Fe4Eu3LaC4 (I4mm) by HSE06 (remark: doubtful: the cell isn't fully relaxed) -> density of states within about 0.4 eV of the Fermi level 0.374 states/eV per atom, spin polarisation near the Fermi level -21.46 %, largest spin moment on one atom 6.958 μB
GaMo2C MAX phase by PET-OMat-S (machine-learned potential) -> volume 13.5 Å³ per atom